DFT results

Crystal & Symmetry & System & Theory & Result \\
\hline
RbSrF3 & P4/mbm & - & HSE & theoretical minimum vertical gap between the valence and conduction bands 8.12 eV; theoretical energy gap including spin-orbit interaction 8.09 eV \\
Y5AgSn3 & P63/mcm & - & r²SCAN & electronic density of states at the Fermi level N(E$_{F}$) 0.61 per eV per atom \\
monoclinic La$_{5}$RuPt$_{2}$ & C2/m, no. 12 & - & r²SCAN & DOS at E$_{F}$ with SOC 0.73 per eV per atom; binding energy per atom relative to free atoms (SOC included) 5.17 eV/atom \\
tetragonal Cs$_{2}$K$_{2}$OCl$_{2}$ & I4/mmm, no. 139 & - & r2SCAN+rVV10 & theoretical minimum vertical gap between the valence and conduction bands 1.62 eV \\
MgGa3Sn & Pmmn & 119Sn Mössbauer spectrum & r²SCAN & chemical isomer shift of tin relative to SnO$_{2}$ or CaSnO$_{3}$ 2.80 mm/s; nuclear quadrupole splitting of Sn 0.22 mm/s; Sn-site V$_{zz}$ -2.60 ×10²¹ V/m²; quadrupole asymmetry parameter for tin 0.08 \\
orthorhombic ordered Sr$_{0.5}$Ca$_{0.5}$Cu$_{2}$ & Immm, no. 71 & - & r²SCAN & average net Bader charge per Sr atom 1.33 e; average net Bader charge per Ca atom 1.39 e; average net Bader charge per Cu atom -0.68 e \\
orthorhombic V$_{6}$GaAl$_{5}$ & Immm, no. 71 & - & r²SCAN & logarithmic derivative of the magnetic moment with respect to volume 3.28; bulk modulus B 110 GPa \\
tetragonal MgAl$_{2}$SiN$_{4}$ & I$\bar{4}$2m, no. 121 & - & r2SCAN shifted to the HSE06 gap & n$_{⊥c}$ (λ = 589 nm) 2.03; index of refraction for c-polarized light (589 nm) 2.07 \\